C12H16N2O5S [P-1, triclinic] | r2SCAN+rVV10 | average volume per atom 9.2 Å3/atom
Ag4CuCl7 [Cm] | r2SCAN+U+rVV10 | electronic density of states at the Fermi level N(E_F) 0.52 per eV per atom